HSE06 on r2SCAN geometries (VASP) gives Ga_C at the (111) intrinsic stacking fault in C [Fd3̄m] (charge -1) (remark: not checked against measurements) an E_seg at the site nearest the fault plane, negative for binding of -0.595 eV.

ωB97M-V//ωB97X-D3(BJ) predicts that the gas-phase ion-pair formation e⁻ + WCl4(NH2) → WCl4⁺ + NH2⁻ + e⁻ (remark: not checked against measurements) has a 0 K thermochemical threshold energy of 10.63 eV.